NbC/SiGe (001) Schottky junction; DFT-r2SCAN; specific interface energy γ_i: 0.910 J/m²
Sr/SiGe (001) Schottky junction; DFT-r2SCAN; specific interface energy γ_i: -1.04 J/m²
Pb/ZnTe (001) Schottky junction; DFT-r2SCAN; specific interface energy γ_i: 0.320 J/m²
K/InAlP2 (110) Schottky junction; DFT-r2SCAN; specific interface energy γ_i: -0.0544 J/m²
Pt/CdSe (10-10) Schottky junction; DFT-r2SCAN; specific interface energy γ_i: 0.810 J/m²
Zr2Si/Ge (111) Schottky junction; DFT-r2SCAN; specific interface energy γ_i: 0.300 J/m²
Ag/Cd2SeTe (001) Schottky junction; DFT-r2SCAN; specific interface energy γ_i: 0.574 J/m²
Pb/AlP (001) Schottky junction; DFT-r2SCAN; specific interface energy γ_i: 0.890 J/m²
Ni2Si/GaP (001) Schottky junction; DFT-r2SCAN; specific interface energy γ_i: 1.39 J/m²
TiN/GaP (110) Schottky junction; DFT-r2SCAN; specific interface energy γ_i: 1.91 J/m²
Ni2Ge/SiGe (110) Schottky junction; DFT-r2SCAN; specific interface energy γ_i: 0.503 J/m²
PtGa2/CdTe (001) Schottky junction; DFT-r2SCAN; specific interface energy γ_i: 1.44 J/m²
BaGe/Ge (111) Schottky junction; DFT-r2SCAN; specific interface energy γ_i: 0.234 J/m²
Sm/In2AsP (001) Schottky junction; DFT-r2SCAN; specific interface energy γ_i: -3.53 J/m²
Sc5Si3/Si (110) Schottky junction; DFT-r2SCAN; specific interface energy γ_i: 0.718 J/m²
Ti5Si3/CdZnTe2 (110) Schottky junction; DFT-r2SCAN; specific interface energy γ_i: 1.01 J/m²
La on In2AsP(001); DFT-r2SCAN; specific interface energy γ_i: -3.74 J/m²
IrSi/CdZnTe2 (001) Schottky junction; DFT-r2SCAN; specific interface energy γ_i: 1.46 J/m²
Er3Si5/GaSb (001) Schottky junction; DFT-r2SCAN; specific interface energy γ_i: 0.439 J/m²
Be on AlP(001); DFT-r2SCAN; specific interface energy γ_i: 1.77 J/m²
Os/CdZnTe2 (110) Schottky junction; DFT-r2SCAN; specific interface energy γ_i: 2.32 J/m²
TiSi/AlGaAs2 (001) Schottky junction; DFT-r2SCAN; specific interface energy γ_i: 0.811 J/m²
PdSi/CdSe (0001) Schottky junction; DFT-r2SCAN; specific interface energy γ_i: 0.720 J/m²
LaSi2/GaAs (110) Schottky junction; DFT-r2SCAN; specific interface energy γ_i: 0.104 J/m²
MoSi2/InGaP2 (110) Schottky junction; DFT-r2SCAN; specific interface energy γ_i: 1.71 J/m²
CoSi2/InAlAs2 (110) Schottky junction; DFT-r2SCAN; specific interface energy γ_i: 1.42 J/m²
Re/GaAs (110) Schottky junction; DFT-r2SCAN; specific interface energy γ_i: 1.73 J/m²
Sb on InP(001); DFT-r2SCAN; specific interface energy γ_i: 0.489 J/m²
Tb/GaSb (110) Schottky junction; DFT-r2SCAN; specific interface energy γ_i: -2.58 J/m²
PtGe/CdS (0001) Schottky junction; DFT-r2SCAN; specific interface energy γ_i: 0.892 J/m²
NiAl on GaAs(110); DFT-r2SCAN; specific interface energy γ_i: 1.34 J/m²
PdSi/InGaP2 (001) Schottky junction; DFT-r2SCAN; specific interface energy γ_i: 0.746 J/m²